* reduced-density amorphous InGaZnO4 (ρ = 5.24 g cm⁻³), O atom (bonded to 1 In, 1 Ga and 1 Zn at 1.85 to 2.17 Å), pristine, quenched model 8: LAK on r2SCAN geometries (remark: such values missed their lab check; a learned potential made the glass) C_Q (e²qQ/h) of ¹⁷O 4.16 MHz